{"formula": "the gas-phase dissociative electron attachment e⁻ + nBuNH2 → NH2CH2CH2⁻ + C2H5", "case": "parent molecule: butylamine", "xc": "PBE0-D3(BJ)//ωB97X-D3(BJ)", "remark": "not checked against measurements", "reaction threshold energy from thermochemistry at 0 K [eV]": 3.47}
{"formula": "PbS", "sg": "Fm-3m", "case": "1/6[-1-12](111) slip", "xc": "LDA on r2SCAN geometries", "remark": "not checked against measurements; the crystal is soft or unstable, so it depends on the cell's height", "unstable SFE with out-of-plane relaxation only [mJ/m²]": 396, "γ-surface energy at the full slip vector, atoms relaxed only perpendicular to the slip plane [mJ/m²]": 349}
{"formula": "a-HfO2 (6.7 OH/nm²)", "case": "tetrakis(dimethylamido)hafnium adsorbed on a full inhibitor layer of 3-hexyne (bound by hexyne + H* → C6H11*; 2.5 per nm²), less one molecule per cell,, 1.19 nm² supercell", "xc": "transition-state theory on rev-vdW-DF2//r2SCAN+rVV10", "remark": "not checked against measurements; one patch of a glass that a learned potential made; with estimated vibrations", "Arrhenius E_des for intact molecular desorption at 250 °C [eV]": 0.74, "lg(k_des/s⁻¹), molecular desorption, T = 150 °C": 10.2, "lg(k_des/s⁻¹), molecular desorption, T = 250 °C": 11.9, "lg(k_des/s⁻¹), molecular desorption, T = 350 °C": 13.1}
{"formula": "NEt3 adsorbed on β-Si3N4(0001) with 6.0 NH2 and 6.0 NH per nm²", "case": "coverage 0.67 per nm², intact", "xc": "RPBE-D3//r2SCAN+rVV10", "remark": "not checked against measurements", "energy of adsorption, negative when adsorption is favorable [eV]": -0.59}